Q: What does DFT (LDA) give for ordered WSe1.5Te0.5 [P-3m1, trigonal] (P-3m1 order with 24% unlike pairs) (remark: doubtful: it includes the strain energy of another functional's geometry)?
A: The energy relative to the P3m1 ordering with 6% unlike pairs is 0.949 meV per atom.

Task: estimate the PBE+D3(BJ) result for ordered MoSe1.5Te0.5 [P3m1, trigonal] (P3m1 order with 15% unlike pairs).
Answer: energy relative to the P3m1 ordering with 6% unlike pairs -0.149 meV per atom

Q: What does DFT-r2SCAN give for ordered W0.5Mo0.5N [P6_3/mmc, hexagonal] (remark: doubtful)?
A: The energy relative to the P3m1 ordering with 6% unlike pairs is -53.75 meV per atom.